With DFT (PBEsol), we obtain for Pt substituting for Cu (site 2 of 5) in Cu5Al11 [P4mm] (10% Pt) a DOS near E_F (about ±0.4 eV) of 0.344 states/eV per atom.
Calculations on a neutral In vacancy defect (site 8 of 8) in a sheet of ordered InSe₀.₇₅S₀.₂₅ (32-atom host supercell) with DFT (PBEsol) (remark: doubtful) yield an E_vac − E_VBM of 5.75 eV.
Calculations on Cd₃Zn₂SeTe₄ [I4̄m2] with BEEF-vdW yield a conduction-band effective mass of 0.07 m_e.
Calculations on a neutral Sr vacancy in Sr2Au3Ga6 [P31m] (33-atom cell) with r2SCAN meta-GGA yield a DOS near E_F (about ±0.4 eV) of 0.393 states/eV per atom.
With DFT (PBEsol), we obtain for a neutral Co vacancy (next to 8 Ga) in Co4ZnGa3 [P4/mmm] (32-atom cell) (remark: doubtful) a total magnetic moment per cell of 0.551 μB.
Calculations on S replacing O (next to 3 Ni) in Ni₃Zn₂O₈ [C2/m] (12.5% S doping) with HSE06 hybrid DFT yield a calculated largest energy gap near the Fermi level of 0.364 eV, a calculated highest occupied to lowest unoccupied eigenvalue gap of 0.000 eV, a total magnetic moment per cell of 2 μB and a largest atomic spin magnetic moment of 0.829 μB.
With DFT (PBEsol), we obtain for a Sr₄PbSe₅(100) slab [I4/m] (14.7 Å thick film) a surface energy σ of 0.50 J m-2.
With r2SCAN meta-GGA, we obtain for a FeRh₂Sn(100) slab [I4/mmm] (4.1 Å thick film) a mean nearest-neighbour (NN) spacing of 2.600 Å, a separation of the film's two opposite outermost atomic planes of 2.565 Å and a min. internuclear distance of 2.550 Å.
With PET-MAD-S 1.6 (machine-learned potential), we obtain for BaTa₂Se₂S₄ [Cm] a bulk modulus B of 39 GPa.
With HSE06 hybrid DFT, we obtain for a substitutional Rh atom in diamond cubic Sn (1/32 substitution) a DOS near E_F (about ±0.4 eV) of 0.191 states/eV per atom.
With HSE06 hybrid DFT, we obtain for a HfNi₂B₂(100) slab [I4/mmm] (8.5 Å thick film) (remark: doubtful: it includes the strain energy of another functional's geometry) a surface energy σ of 3.26 J m-2.
Calculations on KNbO3 [Pm] with r2SCAN0 yield a calculated largest energy gap near the Fermi level of 4.340 eV and a calculated highest occupied to lowest unoccupied eigenvalue gap of 4.340 eV.
With SCAN, we obtain for neutral interstitial Sn in SnSi₁₃ [Imm2] (supercell of 28 atoms, under silicon-rich conditions) (remark: doubtful: it includes the strain energy of another functional's geometry) an energy of formation of 3.21 eV.
Calculations on V₃S₄ [C2/m] with DFT (PBEsol) yield a net magnetic moment μ of 0.26 μB/atom.
With AM05, we obtain for a neutral Ru vacancy defect (4-fold site) in ZrRu₆P₄ [P6̄m2] (33-atom host supercell) a DOS near E_F (about ±0.4 eV) of 0.469 states/eV per atom.
Calculations on Si3Ge2C [Cmc21] with HSE06 hybrid DFT yield an alloy formation enthalpy from the P63mc parent compounds SiC and SiGe of 174.0 meV atom⁻¹.
Calculations on the (100) surface of BaSiTe3 [P-1] (11.3 Å film) with DFT (PBEsol) yield a surface energy σ of 0.13 J m-2.
Calculations on Y₆LaSbO₁₂ [R3̄] with DFT (PBEsol) yield a calculated band gap of 2.45 eV.
Calculations on the (110) surface of ScZrRuIr [F-43m] (11.4 Å film) with OFR2 (remark: doubtful: it includes the strain energy of another functional's geometry) yield a surface energy σ of 2.18 J m-2.
Calculations on a Ru₃CoNiAl₅(110) slab [P4mm] (8.3 Å thick film) with HSE06 hybrid DFT yield a DOS near E_F (about ±0.2 eV) of 0.370 states/eV per atom.
Calculations on Fr3CuAg2Sb2 [C2/m] with HSE06 hybrid DFT yield a calculated band gap of 1.72 eV.
With DFT (PBEsol), we obtain for a Zr₂CrZn(110) slab [P4/mmm] (4.6 Å thick film) a work function Φ of 4.02 eV.
With DFT (PBEsol), we obtain for a Rh₂CoSe₆(110) slab [C2/m] (3.6 Å thick film) a net magnetic moment μ of 0.10 μB/atom.
Calculations on a CuIrS₂(100) slab [P2₁/m] (11.8 Å thick film) with HSE06 hybrid DFT yield a calculated band gap of 1.75 eV.
With vdW-DF3-opt2, we obtain for a neutral Nb-on-W antisite in NbW [P4/nmm] (32-atom cell) a DOS near E_F (about ±0.4 eV) of 0.698 states/eV per atom.
With DFT (PBEsol), we obtain for Sc₆Al₂N [Fm3̄m] a DOS near E_F (about ±0.4 eV) of 0.832 states/eV per atom, a G_H of 58.36 GPa, an E_VRH of 141.8 GPa, a second-order elastic constant C11 of 141.0 GPa, a second-order elastic constant C12 of 53.98 GPa and a second-order elastic constant C44 of 71.07 GPa.
With HSE06 hybrid DFT, we obtain for Pb replacing Al in 2H delafossite CuAlO₂ (25% Pb doping) a calculated largest energy gap near the Fermi level of 0.708 eV and a calculated highest occupied to lowest unoccupied eigenvalue gap of 0.000 eV.
With r2SCAN meta-GGA, we obtain for a Sr₄Sb₂N(100) slab [I4/mmm] (10.0 Å thick film) a DOS near E_F (about ±0.2 eV) of 1.087 states/eV per atom.
Calculations on Mn substituting for Cr in HfCrN [P4/nmm] (1 in 8) with r2SCAN meta-GGA (remark: doubtful: the cells may be in different spin or electronic states, so their differences needn't come from the stated change) yield a substitution energy E_sub of -1.61 eV.
With SevenNet-0 (machine-learned potential), we obtain for Zn replacing Al in L12 TiAl₃ [Pm3̄m] (1/24 substitution) a substitution energy E_sub of 0.22 eV.
With r2SCAN meta-GGA, we obtain for Zr₄PdPt₃Ge₄ [Pm] a theoretical density of 10.88 g/cm^3, a mean nearest-neighbour (NN) spacing of 2.619 Å, an a-axis length of 6.697 Å, a cell length b of 3.982 Å, a c-axis length of 7.705 Å and a conventional-cell β of 90.17 degrees.
With rev-vdW-DF2, we obtain for the (11-20) surface of TaNb2VC2 [P3m1] (9.2 Å film) a work function Φ of 3.62 eV.